When intermetallic SrMg2Ir2 [I4/mmm] is calculated with r2SCAN, the nearest neighbours (Ir–Ir) is 2.42 Å, the nearest neighbours (Mg–Ir) is 2.68 Å and the nearest neighbours (Sr–Ir) is 3.34 Å.
We ran r2SCAN on the zirconium titanium cobalt nitride Zr2Ti4Co3N3 [C2/c] and found that its computed band gap is 0.00 eV.
We ran r2SCAN+rVV10 on BaAg2Br4 [I-42d] and found that its formation energy is -1.28 eV/atom.
We ran r2SCAN+rVV10 on C4H4N6O5 [P21/c] and found that its mean Bader charge (C) is 1.08 e, its mean Bader charge (H) is 0.52 e, its mean Bader charge (O) is -0.53 e and its mean Bader charge (N) is -0.63 e.
When intermetallic PdCu2Zn8 [Imm2] is calculated with r2SCAN, the quadrupole coupling size (Cu) is 7.60 MHz and the highest NQR line (Cu) is 4.20 MHz.
When ScMgPdGa [F-43m] is calculated with r2SCAN, the electrons per atom (filled shells, Sc 3d) is 2.0, the band centre from the Fermi level (filled shells, Sc 3d) is -1.98 eV, the electrons per atom (filled shells, Pd 4d) is 9.4, the band centre from the Fermi level (filled shells, Pd 4d) is -3.26 eV, the electrons per atom (filled shells, Ga 4s) is 1.4 and the band centre from the Fermi level (filled shells, Ga 4s) is -6.47 eV.
We ran r2SCAN+rVV10 on CH3CoNa3O7P2 [P21/m] and found that its elastic constant (C11) is 52.1 GPa, its elastic constant (C12) is 35.5 GPa, its elastic constant (C13) is 31.0 GPa, its elastic constant (C22) is 94.1 GPa, its elastic constant (C23) is 35.3 GPa and its elastic constant (C33) is 105 GPa.
When K2Zr(IO3)6 [R-3] is calculated with r2SCAN, the computed least direct gap with spin-orbit coupling is 3.97 eV.
We ran r2SCAN on half-Heusler MgCuBi [F-43m] and found that its mean Bader basin volume (Mg) is 7.0 Å³, its mean Bader basin volume (Cu) is 20.6 Å³ and its mean Bader basin volume (Bi) is 36.7 Å³.
We ran r2SCAN on the strontium bismuth zinc oxide Sr2BiZnO5 [Cmc21] and found that its states at the Fermi level per eV per atom of its element (Sr 4d) is 0.032, its states at the Fermi level per eV per atom of its element (Bi 6s) is 0.41, its states at the Fermi level per eV per atom of its element (Bi 6p) is 0.005, its states at the Fermi level per eV per atom of its element (Zn 3d) is 0.023 and its states at the Fermi level per eV per atom of its element (O 2p) is 0.25.
When intermetallic NbNi6Al [P4/mmm] is calculated with r2SCAN, the electrons per atom (filled shells, Nb 4d) is 4.4, the band centre from the Fermi level (filled shells, Nb 4d) is -3.72 eV, the electrons per atom (filled shells, Ni 3d) is 8.8, the band centre from the Fermi level (filled shells, Ni 3d) is -2.27 eV, the electrons per atom (filled shells, Al 3p) is 2.5 and the band centre from the Fermi level (filled shells, Al 3p) is -4.41 eV.
We ran r2SCAN + SOC on K5AgO2Te [P4/mmm] and found that its valence spin splitting is 0.00 meV, its valence spin splitting coefficient α is 0.00 eV Å, its conduction spin splitting is 0.00 meV and its conduction spin splitting coefficient α is 0.00 eV Å.